First-principles data

ordered Mg0.5Zn0.5O in R3m, biaxially strained by -0.8% in the (0001) plane by PBE (remark: without LO-TO splitting) -> top optical phonon 534 cm-1
RuCuTi2 in P4/mmm, using the RuCuAl2 cell parameters by PBEsol -> resistivity times mean free path, ρλ (in the basal plane) 9.823 10⁻¹⁶ Ω m², resistivity times mean free path, ρλ (along c) 7.279 10⁻¹⁶ Ω m²